| Crystal | Symmetry | System | Theory | Remark | Local spin population from Voronoi analysis [electrons] |
|---|---|---|---|---|---|
| α-quartz SiO<sub>2</sub> | P3<sub>2</sub>21 | sulfur-magnesium pair (S<sub>O</sub>–Mg<sub>Si</sub>), charge +1, spin 1/2, about C1 symmetry, nucleus: Si with 3 O at 1.59 to 1.61 Å and 1 S at 2.32 Å, 2.32 Å from the atom with the most spin | PBEsol on HSE06 geometries | this charge is never the stable one | 0.009 |